Computed values

Crystal  System  Functional  Remark  Result
otherwise clean Si(001)-2×1, with its top three layers of Ge  reaction H* + H* → H2(g) (recombinative desorption) at neighbouring atoms of two dimers in one row (Ge-H and Ge-H), surface supercell of 2.36 nm²  r2SCAN+rVV10  this method missed its lab check on barriers; a state with two lone dangling bonds may have a lower, spin-polarized form  activation barrier 1.86 eV; E_a,rev (from adsorbed products) 0.70 eV
silicon (100) surface in the 2×1 reconstruction with one hydrogen atom at each end of every dimer  etch step (*Si)2(*SiH)SiF + HF(g) → (*Si)2SiF2 + *SiH2 (HF breaking the Si-Si dimer bond; biaxially strained by +2%), in-plane cell area of 1.23 nm²  rev-vdW-DF2//r2SCAN+rVV10  r2SCAN+rVV10 missed its lab check on barriers  activation energy E_a with respect to the adsorbed reactant state 1.39 eV; transition-state energy relative to the separated reactants 1.03 eV; backward barrier 2.51 eV
bare (100) face of TiC  reaction HfCl4 → HfCl3* + Cl*, supercell area of 1.21 nm²  optB88-vdW//r2SCAN+rVV10  r2SCAN+rVV10 missed its lab check on barriers  reaction barrier from the adsorbed state 1.60 eV; transition-state energy relative to the separated reactants -1.09 eV
hydroxylated (0001) surface of α-quartz SiO2 with 9.7 geminal silanol groups nm⁻²  etch step (*O)2SiF2 + HF(g) + H2O(g) → (*O)SiF3 + *OH + H2O(g) (HF breaking the Si-O back bond, with H2O as the proton's relay), cell area 1.44 nm²  HSE06-D3(BJ)//r2SCAN+rVV10  r2SCAN+rVV10 missed its lab check on barriers; a higher saddle may lie on the way; a lower path may exist; the saddle covers only a later part of the step  energy barrier from the adsorbed state 1.33 eV; transition-state energy relative to the separated reactants 0.03 eV
clean W(110) surface  reaction C5HF6O2* + H2O → Hhfac + OH* at a full inhibitor layer of hexafluoroacetylacetone (enol) (bound by Hhfac → C5HO2F6* + ½ H2; 2.0 per nm²), supercell area of 1.48 nm²  rev-vdW-DF2//r2SCAN+rVV10  r2SCAN+rVV10 missed its lab check on layers' densities and losses  reaction barrier from the adsorbed state 0.60 eV; transition-state energy relative to the separated reactants -0.40 eV; reaction energy from the separated reactants to the adsorbed products -0.55 eV; E(separated products) − E(separated reactants) 2.57 eV; E_des of the gaseous product 3.12 eV
a-Si3N4 with 4.3 NH2/nm² and 4.3 NH/nm²  reaction [C4H7O2]* + MoCl5 → Cl* + [C4H7O2]MoCl4 at a full inhibitor layer of butanoic acid (bound by nPrCOOH + NH2* → C4H7O2* + NH3; 4.3 per nm²), supercell area of 1.16 nm²  optB88-vdW//r2SCAN+rVV10  not checked against measurements; a structure isn't fully relaxed; from a constrained structure, not a true saddle; its edge-sharing tetrahedra may be unusually reactive; its electronic state is in doubt; one patch of a glass that a learned potential made; other bonds change too; the slab has a lower form  reaction barrier from the adsorbed state 4.42 eV
wurtzite-phase ZnO(0001) ALD starting surface with 5.6 bridging hydroxyls (OH) per nm²  reaction O-H* + O-ZnEt* → (O)2Zn* + C2H6 (later ligand exchange; following O-H* + ZnEt2 → O-ZnEt* + C2H6; the grafted Zn is bonded to one O and one OH of the surface), surface supercell of 1.08 nm²  HSE06-D3(BJ)//r2SCAN+rVV10  r2SCAN+rVV10 missed its lab check on barriers; may be largely strain; the polar slab has an unscreened field  activation barrier 1.55 eV; E_a,rev (from adsorbed products) 0.72 eV
amorphous Al2O3 film surface with an areal OH density of 7.2/nm²  reaction Mo(C6H6)2 → Mo(C6H6)* + C6H6 at a full inhibitor layer of (dimethylamino)trimethylsilane (bound by SiMe3(NMe2) + H* → SiC3H9* + C2H7N; 2.7 per nm²), less one molecule per cell,, supercell area of 1.11 nm²  HSE06-D3(BJ)//r2SCAN+rVV10  not checked against measurements; from a constrained structure, not a true saddle; one patch of a glass that a learned potential made; the slab has a lower form; the true top may be higher  reaction barrier from the adsorbed state 1.50 eV
bare TiN(100) facet  reaction Hf(NMe2)3* → Hf(NMe2)2* + NMe2* (further dissociation; following Hf(NMe2)4 → Hf(NMe2)3* + NMe2*; the grafted Hf is bonded to one N of the surface), surface supercell of 1.16 nm²  rev-vdW-DF2//r2SCAN+rVV10  not checked against measurements; its electronic state is in doubt  activation barrier 1.71 eV
4H-SiC(000-1) covered with H  reaction SiH2(g) + H* → SiH3* (insertion in a surface bond) at a surface C atom, surface supercell of 0.98 nm²  r2SCAN+rVV10  not checked against measurements  energy barrier measured from the adsorbed state 0.43 eV; reverse activation barrier E_a(rev) 2.94 eV
H-terminated Si(001)-(2×1) with a subsurface Sb neighbour (one atom, just below the reaction site)  reaction H* + H* → H2(g) (recombinative desorption) at the two atoms of one dimer (Si-H and Si-H), surface supercell of 2.36 nm²  rev-vdW-DF2//r2SCAN+rVV10  r2SCAN+rVV10 missed its lab check on barriers; its electronic state is in doubt  activation barrier 2.09 eV; E_a,rev (from adsorbed products) 1.02 eV
fluorinated monoclinic ZrO2(-111), with 18.0 F per nm²  etch step *ZrF4 + HCl(g) → *ZrF4-Cl + H (on 1 O) (HCl splitting its H-Cl bond), at a site with one Zr that starts bonded to O at 1.97, O at 1.99, O at 2.24, F at 2.02, F at 2.07, F at 2.16 and F at 2.36 Å, 1.33 nm² cell  RPBE//r2SCAN+rVV10  not checked against measurements; a lower path may exist; the saddle may be that of another motion; the surface is metastable, as it has a lower form  activation energy E_a with respect to the adsorbed reactant state 2.03 eV; transition-state energy relative to the separated reactants 2.25 eV; overall barrier height (largest energy of any state relative to any preceding state) 2.26 eV